Compound & Symmetry & Case & Functional & Result & experimental value \\
\hline
ZnCuSiPSe₂ & I4̄2d & - & r2SCAN+rVV10 & crystal density 4.75 g/cm3; formation energy with respect to competing phases 49 meV/atom; cohesive energy of the solid 3.70 eV/atom & - \\
LiTiO2 & Imma & - & r²SCAN & crystal density 4.14 g/cm3; formation energy with respect to competing phases 11 meV/atom; cohesive energy of the solid 5.85 eV/atom; DOS at E_F 0.23 per eV per atom & LiTiO2 (Fm-3m): density 3.8 g/cm³ (powder, cubic, disordered Li and Ti) \\
Cm₄CN & P4₁22 & - & r2SCAN+rVV10 & crystal density 12.41 g/cm3; formation energy with respect to competing phases 35 meV/atom; cohesive energy of the solid 5.48 eV/atom; DOS at E_F 0.32 per eV per atom & - \\
magnesium cobalt oxide (Mg₂CoO₄) & P4₁22 & - & r2SCAN+U & crystal density 4.17 g/cm3; formation energy with respect to competing phases 171 meV/atom & - \\
calcium zirconium carbide (CaZr₅C₃) & Cm & - & r²SCAN & crystal density 5.37 g/cm3; formation energy with respect to competing phases 221 meV/atom; cohesive energy of the solid 6.45 eV/atom; DOS at E_F 0.63 per eV per atom & - \\
nickel cobalt oxide (NiCoO₃) & R3̄ & - & r2SCAN+U+rVV10 & crystal density 6.26 g/cm3; DOS at E_F 0.309 per eV per atom & - \\
ZnMo2O6 & P1 & - & r²SCAN & crystal density 5.43 g/cm3; formation energy with respect to competing phases 94 meV/atom; cohesive energy of the solid 5.24 eV/atom & - \\
NiAs₂S₄ & P2₁/c & - & r2SCAN+rVV10 & crystal density 3.84 g/cm3; formation energy with respect to competing phases 136 meV/atom; cohesive energy of the solid 3.49 eV/atom & - \\
ScAl2B6 & P6/mmm & - & r²SCAN & crystal density 3.38 g/cm3; formation energy with respect to competing phases 39 meV/atom; cohesive energy of the solid 5.70 eV/atom; DOS at E_F 0.18 per eV per atom & - \\
hafnium tungsten nitride (Hf₃WN₆) & I2₁2₁2₁ & no spin & r²SCAN & crystal density 10.91 g/cm3; cohesive energy of the solid 7.03 eV/atom & - \\
CaB₂TeO₆ & P1 & - & r²SCAN & crystal density 3.74 g/cm3; formation energy with respect to competing phases 76 meV/atom; cohesive energy of the solid 5.69 eV/atom & - \\
V₆Ta₂La₃SrNa₄O₂₄ & P1 & - & r²SCAN & crystal density 5.96 g/cm3; formation energy with respect to competing phases 12 meV/atom; cohesive energy of the solid 6.23 eV/atom; DOS at E_F 0.05 per eV per atom & - \\
Zn₂GaO₆N & P2₁/c & - & r2SCAN+rVV10 & crystal density 4.44 g/cm3; formation energy with respect to competing phases 56 meV/atom; cohesive energy of the solid 4.12 eV/atom & - \\
Ni4SiB & P4/nbm & - & r²SCAN & crystal density 7.76 g/cm3; cohesive energy of the solid 5.23 eV/atom; DOS at E_F 0.49 per eV per atom & - \\
Zr-Ta-Zn compound ZrTa₂Zn & P4mm & - & r²SCAN & crystal density 11.83 g/cm3; formation energy with respect to competing phases 11 meV/atom; cohesive energy of the solid 5.92 eV/atom; DOS at E_F 0.72 per eV per atom & - \\
Ca2RuO5 & P21/c & - & r2SCAN+rVV10 & crystal density 3.84 g/cm3; formation energy with respect to competing phases 22 meV/atom; cohesive energy of the solid 5.41 eV/atom & - \\
Hf-Fe-Al compound Hf₂FeAl₃ & Pmna & - & r²SCAN & crystal density 8.35 g/cm3; formation energy with respect to competing phases -19 meV/atom; cohesive energy of the solid 5.20 eV/atom; DOS at E_F 0.59 per eV per atom & - \\
high-temperature hexagonal Al₂BaO₄ & - & - & SCAN & crystal density 4.09 g/cm3 & Al2BaO4 (P63): density 3.99 g/cm³ \\
manganese gallium silicide (MnGaSi) & Pnma & - & r²SCAN & crystal density 7.01 g/cm3; formation energy with respect to competing phases 178 meV/atom; cohesive energy of the solid 3.62 eV/atom & - \\
magnesium palladium fluoride (Mg₂PdF₆) & P3̄1m & - & r²SCAN & crystal density 4.22 g/cm3; formation energy with respect to competing phases 36 meV/atom; cohesive energy of the solid 4.41 eV/atom & - \\
Ba2Ag4O3 & C2/m & - & r²SCAN & crystal density 7.63 g/cm3; formation energy with respect to competing phases 117 meV/atom; cohesive energy of the solid 3.92 eV/atom; DOS at E_F 0.11 per eV per atom & - \\
IrSr₂SiSe₆ & P1̄ & - & r²SCAN & crystal density 5.22 g/cm3; formation energy with respect to competing phases 71 meV/atom; cohesive energy of the solid 4.24 eV/atom & - \\
SnFeSe₂O₆ & P1 & - & r2SCAN+U+rVV10 & crystal density 3.84 g/cm3; formation energy with respect to competing phases 262 meV/atom & - \\
Ni-In-Bi compound Ni₃In₂Bi₅ & P2₁/m & - & r2SCAN+rVV10 & crystal density 9.99 g/cm3; formation energy with respect to competing phases 72 meV/atom; cohesive energy of the solid 3.29 eV/atom; DOS at E_F 0.45 per eV per atom & - \\
TiSi2N4 & Pnma & - & r2SCAN+rVV10 & crystal density 3.38 g/cm3; formation energy with respect to competing phases 103 meV/atom; cohesive energy of the solid 6.20 eV/atom & - \\
copper nickel oxide (Cu₂Ni₂O₅) & C2/m & - & r2SCAN+U & crystal density 6.12 g/cm3; formation energy with respect to competing phases 61 meV/atom; DOS at E_F 0.28 per eV per atom & - \\
K2O & Pnma & - & r²SCAN & crystal density 2.64 g/cm3; formation energy with respect to competing phases 28 meV/atom; cohesive energy of the solid 2.65 eV/atom & K2O (Fm-3m): density 2.35 g/cm³, cohesive energy 2.73 eV per atom \\
calcium aluminum arsenide (Ca₃AlAs₃) & Pnma & - & r²SCAN & crystal density 3.59 g/cm3; formation energy with respect to competing phases -30 meV/atom; cohesive energy of the solid 3.90 eV/atom & - \\
iridium tungsten oxide (IrWO₅) & Pmmm & - & r2SCAN+rVV10 & crystal density 8.92 g/cm3; formation energy with respect to competing phases 288 meV/atom; cohesive energy of the solid 5.79 eV/atom; DOS at E_F 0.33 per eV per atom & - \\
PtSr₃N₂S₂ & Pm & - & r²SCAN & crystal density 4.72 g/cm3; formation energy with respect to competing phases 76 meV/atom; cohesive energy of the solid 4.79 eV/atom; DOS at E_F 0.12 per eV per atom & - \\
magnesium scandium nitride (MgScN) & P4/nmm & - & r²SCAN & crystal density 3.06 g/cm3; formation energy with respect to competing phases 19 meV/atom; cohesive energy of the solid 4.94 eV/atom; DOS at E_F 0.17 per eV per atom & - \\
Co₂Ni₂SeS₇ & Pm & - & r²SCAN & crystal density 4.83 g/cm3; formation energy with respect to competing phases 35 meV/atom; cohesive energy of the solid 3.90 eV/atom; DOS at E_F 0.23 per eV per atom & - \\